DFT results

- cubic ordered In₀.₈₇₅Al₀.₁₂₅As in F4̄3m: HSE06 with spin-orbit coupling where it matters, over all directions conduction-band effective mass 0.05 m₀
- orthorhombic CaY₂S₄ in Pnma: r²SCAN+rVV10, without spin-orbit coupling, over all directions conduction-band effective mass 0.50 m₀
- orthorhombic BaYCuTe₃ in Cmcm: HSE06 with spin-orbit coupling where it matters, over all directions conduction-band effective mass 0.46 m₀
- orthorhombic cesium tribromide in Pnma: r²SCAN, without spin-orbit coupling, over all directions conduction-band effective mass 13.74 m₀
- trigonal Bi₂Sn₂Te₅ in P3̄m1: r²SCAN+rVV10, without spin-orbit coupling, over all directions conduction-band effective mass 0.22 m₀
- rhombohedral HgGa₄As₄S in R3m: HSE06 with spin-orbit coupling where it matters, over all directions conduction-band effective mass 0.07 m₀
- orthorhombic barium perchlorate in Fddd: r²SCAN+rVV10, without spin-orbit coupling, over all directions conduction-band effective mass 0.77 m₀
- tetragonal silver gallium sulfide: r²SCAN, without spin-orbit coupling, over all directions conduction-band effective mass 0.19 m₀
- monoclinic Ag₂HgGeSeS₃ in Cm, carriers: electrons: HSE06 with spin-orbit coupling where it matters, over all directions conduction-band effective mass 0.16 m₀
- In7Te10 in R32: HSE06 with spin-orbit coupling where it matters, over all directions conduction-band effective mass 0.42 m₀
- tetragonal AgZn₂InTe₄ in I4̄2m: r²SCAN, without spin-orbit coupling, over all directions conduction-band effective mass 0.10 m₀
- tetragonal MgIn₂SnAs₄ in I4̄2m: HSE06 with spin-orbit coupling where it matters, over all directions conduction-band effective mass 0.07 m₀